{"compound": "CaV2O6", "space_group": "C2/m", "system": "(20-1) surface", "method": "r²SCAN", "E_vac − E_VBM [eV]": 8.6}
{"compound": "SnNbP₃O₁₂(11-20) slab", "space_group": "R3c", "method": "r²SCAN", "E_vac − E_VBM [eV]": 8.1}